Calculated properties

Q: What does DFT-r2SCAN give for Hf3Zr2Pt2 [C2/m]?
A: The bulk modulus is 135 GPa.